Simulation summary

Task: estimate the DFT-r2SCAN result for the (10-10) surface of Lu3Mn3Ga2Si (space group P-62m).
Answer: surface energy 1.75 J/m²

Q: What does r²SCAN+rVV10 give for the (11-21) surface of NaZn4Sb3 (space group P63/mmc)?
A: The surface energy is 0.53 J/m².

Task: estimate the r²SCAN+rVV10 result for the (20-21) surface of BaAu5 (space group P6/mmm) (another cut).
Answer: surface energy 1.00 J/m²

Task: estimate the r²SCAN+rVV10 result for the (001) diboron tetrafluoride surface (space group P21/c, #14).
Answer: surface energy 0.18 J/m²

Q: What does DFT-r2SCAN give for the (10-17) surface of CaSnO3 (space group R-3)?
A: The surface energy is 1.10 J/m².

Task: estimate the DFT-r2SCAN result for the (20-1) Cu2Ba2S3 surface (space group C2/m, #12).
Answer: surface energy 0.35 J/m²

Task: estimate the r²SCAN+rVV10 result for the (310) AlTl3Cl6 surface (space group Cmc21, #36).
Answer: surface energy 0.15 J/m²

Task: estimate the DFT-r2SCAN result for the (110) surface of Pd4Au5 (space group I4/mmm).
Answer: surface energy 1.34 J/m²

Q: What does DFT-r2SCAN give for the (0001) surface of TlTaTeO6 (space group P312)?
A: The surface energy is 0.16 J/m².

Q: What does r²SCAN+rVV10 give for the (10-13) In2Sr surface (space group P63/mmc, #194)?
A: The surface energy is 0.90 J/m².

Q: What does DFT-r2SCAN give for the (10-2) Pd2BaS4 surface (space group P21/m, #11)?
A: The surface energy is 0.65 J/m².

Task: estimate the DFT-r2SCAN result for the (21-34) ScLa3O6 surface (space group R-3, #148).
Answer: surface energy 0.95 J/m²